Computed values

With RPBE on r2SCAN geometries, we obtain for interstitial Cu in TiC (space group Fm-3m) (remark: not checked against measurements; it pushes an atom of C off its site) a dissolution energy of Cu, referenced to bulk Cu of 5.29 eV.

With PBEsol on rescaled RPBE geometries, we obtain for interstitial B in Co (space group P63/mmc) (ferromagnetic, most stable site, B next to 6 Co, B taken from B2H6 with release of H2) (remark: the same calculation in RPBE missed its lab check on heats of solution) a solution energy without ZPE correction of 0.69 eV and an E_sol incl. RPBE ZPE of 0.38 eV.